* hexagonal LiSrSb (#194): mBJ onset of strong absorption (10 per μm) 2.267 eV, reflectance at 589 nm 33.56 %, refractive index at 589 nm 3.738, extinction coefficient at 589 nm 0.237, refractive index at 193 nm 0.890, extinction coefficient at 193 nm 1.884
* trigonal Cd6TeSe5 (#157): r2SCAN volume 29.9 Å³/atom
* rhombohedral Ti2N (#166), at the lattice parameters of Mo2N: PBEsol+DMFT largest lasting moment of a d shell in the paramagnet 0.153 μB, largest instantaneous moment of a d shell 1.554 μB, mass enhancement of the quasiparticles 1.212
* rhombohedral BaPdHgGa (#160): HSE06 volume 26.4 Å³/atom
* orthorhombic Rb4HCl3 (#65), pressurized to 6 GPa: PBEsol (remark: without LO-TO splitting) highest zone-center phonon frequency 681 cm-1
* rhombohedral SnGe2C (#160): PBEsol elastic constant C33 203.4 GPa, elastic constant C44 47.21 GPa, Poisson's ratio (Hill average) 0.238, Vickers hardness (empirical estimate) 8.500 GPa, longitudinal speed of sound in a polycrystal 5.245 km/s, transverse speed of sound in a polycrystal 3.075 km/s
* orthorhombic Pb2AlNbO6 (#25): r2SCAN (remark: doubtful) mean electron effective mass 0.87 m_e
* ScPtRhIn (F-43m): optB88-vdW density of states within about 0.2 eV of the Fermi level 0.757 states/eV per atom, mean Fermi velocity 4.507 10⁵ m/s
* NbIrSn (F-43m): HSE06 calculated band gap 1.33 eV
* SnS2 (R-3m), +3% uniaxial strain along [1-100]: rVV10 calculated smallest direct gap 0.890 eV; vs experiment: unstrained SnS2 (CdI2 type (C6), P-3m1): smallest direct gap = 2.88 eV (direct transition, optical absorption)
* tetragonal Pd3FeCu2 (#123): HSEsol volume 13.2 Å³/atom
* orthorhombic LuTaN2O (#42): HSE06 calculated band gap 2.51 eV